DFT results

| formula | space group | case | method | remark | result |
|---|---|---|---|---|---|
| Cr2Rh3Pt4(001) | C2/m | 15.3 Å thick | DFT-PBEsol | not the ground state | workfunction 4.80 eV |
| InAg8Te6 | P1 | middle pair | hybrid DFT (HSE06) | - | density of states within about 0.4 eV of the Fermi energy 0.252 states/eV per atom |
| antiperovskite Ba3SnO | Pm-3m | Br substituting for O, 1 in 8 | DFT (r2SCAN) | doubtful | net μ_spin per cell 0.011 μB; largest atomic spin magnetic moment 0.001 μB |
| Y4Zn3Al | R-3m | Mg substituting for Zn (site 2 of 2), 8.33% Mg | hybrid DFT (HSE06) | - | density of states within about 0.4 eV of the Fermi energy 0.583 states/eV per atom |
| MoMnGaC | P6_3mc | - | PBEsol+DMFT | - | long-time d-shell moment in the paramagnet (maximum over sites) 1.717 μB; largest instantaneous d-shell magnetic moment 2.491 μB |
| HfZr6In | P4/mmm | neutral In interstitial, 32-atom cell, from the pure elements | hybrid DFT (HSE06) | doubtful: it includes the strain energy of another functional's geometry | E_form 2.50 eV |
| MgPdGa(10-10) | P-62m | 8.5 Å thick | DFT-PBEsol | - | E_surf 1.20 J/m2 |
| VMnCoSi | F-43m | - | BEEF-vdW | - | density of states within about 0.4 eV of the Fermi energy 0.779 states/eV per atom; near-E_F spin polarization 57.69 %; largest atomic spin magnetic moment 0.696 μB |
| HgTl2SnI4(010) | C2/m | 11.6 Å thick | r2SCAN+D3(BJ)-ATM | - | ionization potential 5.39 eV |
| MnRhTe | - | (110) film, ~11 Å thick, indexed on the ordered crystal's axes | vdW-DF2 | - | workfunction 4.67 eV |
| Ta2VO6 | P-31m | (11-20) surface, 7.7 Å film | LDA+U | - | workfunction 4.60 eV |
| InGa3Al4N6P2 | Cm | - | DFT-PBEsol | - | formation energy referenced to the Cmm2 phases of Ga2Al2N3P and In2Al2N3P 14.25 meV/atom |